Simulation summary

At the PBEsol level, Ru4NiPt3Al8 in I4/mmm shows a volume of 13.3 Å³/atom.
At the sX-LDA level, CdAc2O4 in I4/mmm shows a volume of 15.9 Å³/atom.